Pt₂MgCa₂Ge₃ [Cm, #8]
functional: r2SCAN
volume: 19.4 Å³/atom

AlSc₈ [I4/mmm, #139]
functional: r2SCAN
electrons per atom (filled shells, Sc 3d): 1.8
band centre from the Fermi level (filled shells, Sc 3d): -0.89 eV
electrons per atom (filled shells, Al 3p): 2.9
band centre from the Fermi level (filled shells, Al 3p): -1.78 eV

K₈As₂Se [Immm, #71]
functional: r2SCAN+rVV10
nearest neighbours (K–Se): 3.28 Å
nearest neighbours (K–K): 3.32 Å
nearest neighbours (K–As): 3.38 Å

BaGaSn [P63/mmc]
functional: r2SCAN
wavelength (dip in reflectance): 670 nm
reflectance (dip in reflectance): 42 %

AlPtPd [Pnma, #62]
functional: r2SCAN
colour CIELAB (L*): 81
colour CIELAB (a*): -1
colour CIELAB (b*): 6
colour CIELAB (C*): 6

Ru2Si3 [Pbcn]
functional: r2SCAN + spin-orbit coupling
valence spin splitting: 0.00 meV
valence spin splitting coefficient α: 0.00 eV Å
conduction spin splitting: 0.00 meV
conduction spin splitting coefficient α: 0.00 eV Å

Li3HfV2Se6 [C2/m]
functional: r2SCAN
electron density of states mass: 15 m_e
effective density of conduction states at 300 K: 1.5e+21 per cm³
distance to the next conduction band of its spin: 0.84 eV
hole mass: 2.7 m_e
hole density of states mass: 3.3 m_e
effective density of valence states at 300 K: 1.5e+20 per cm³

HfCoGa2 [I4mm]
functional: r2SCAN
mean interband ε2 from 800 to 2500 nm: 31

AgLiF₆ [R3̄, #148]
functional: r2SCAN
distance to the next valence band: 0.08 eV

Ti₂Zr₂SbAs [I4mm, #107]
functional: r2SCAN
electrons per atom (filled shells, Sb 5p): 3.7
band centre from the Fermi level (filled shells, Sb 5p): -3.92 eV
electrons per atom (filled shells, As 4s): 1.5
band centre from the Fermi level (filled shells, As 4s): -12.04 eV
electrons per atom (filled shells, As 4p): 3.8
band centre from the Fermi level (filled shells, As 4p): -4.18 eV

Sr2CoPoO6 [P21/c]
functional: r2SCAN+U
sizes of spin moments (with spin-orbit coupling, Co): 2.56 μB

ScY₂ [R3m, #160]
functional: r2SCAN
states at the Fermi level: 0.83 per eV per atom

Sn₃ZnIr₂Ca₂ [Cm, #8]
functional: r2SCAN
interband ε2 (3 eV): 11
interband ε2 (5 eV): 7.3

BiBa₂O₄ [P1, #1]
functional: GW (G0W0 from HSE06)
calculated band gap: 0.93 eV

ZnCu₃Mg₂ [R3̄m, #166]
functional: r2SCAN
electrons per atom (filled shells, Cu 3d): 9.8
band centre from the Fermi level (filled shells, Cu 3d): -3.19 eV
electrons per atom (filled shells, Zn 3d): 10
band centre from the Fermi level (filled shells, Zn 3d): -7.57 eV

Al₄Pd₄Sc₃ [Immm, #71]
functional: r2SCAN
reflectance (450 nm): 50 %
reflectance (550 nm): 59 %
reflectance (633 nm): 63 %
reflectance (650 nm): 62 %

PdPt6Zn2 [C2/m]
functional: r2SCAN
reflectance (450 nm): 58 %
reflectance (550 nm): 63 %
reflectance (633 nm): 67 %
reflectance (650 nm): 68 %

SnF₃ [P4₂/mcm, #132]
functional: r2SCAN
gap slope with pressure: -88.2 meV/GPa
calculated gap slope with log volume: 5.98 eV
calculated least direct gap slope with log volume: 5.98 eV
hydrostatic bulk modulus: 67.8 GPa

KTlPdBr4 [Pmmm]
functional: r2SCAN+rVV10
electron density of states mass: 1.1 m_e
effective density of conduction states at 300 K: 2.7e+19 per cm³
distance to the next conduction band: 3.45 eV
hole mass: 1.9 m_e
hole density of states mass: 3.4 m_e
effective density of valence states at 300 K: 1.6e+20 per cm³

Li3AlMo2O6(AsO4)2 [P-1]
functional: r2SCAN
electrons per atom (filled shells, As 4p): 1.2
band centre from the valence band top (filled shells, As 4p): -4.53 eV
electrons per atom (filled shells, O 2p): 4.9
band centre from the valence band top (filled shells, O 2p): -2.26 eV

C₇H₉N₃O₂ [P1̄, #2]
functional: r2SCAN+rVV10
electrons per atom (filled shells, N 2p): 3.5
band centre from the valence band top (filled shells, N 2p): -4.75 eV

BiPt₅Pd₂ [Pbam, #55]
functional: r2SCAN
reflectance (450 nm): 61 %
reflectance (550 nm): 65 %
reflectance (633 nm): 67 %
reflectance (650 nm): 68 %

PdNi₉Ti₂ [P4/mmm, #123]
functional: r2SCAN
width of hyperbolic range: 0.00 eV
mean interband ε2 from 800 to 2500 nm: 52

ZrUAcO₆ [P3̄1c, #163]
functional: r2SCAN+U
magnetisation: 0.079 T